| Crystal | Space group | Theory | Remark | Excess enthalpy over a mechanical mixture of P4/nmm TaPO5 and P4/nmm TaAsO5 [meV per atom] |
|---|---|---|---|---|
| Ta2AsPO10 | P-4m2 | HSE12 | doubtful: it includes the strain energy of another functional's geometry | 13.54 |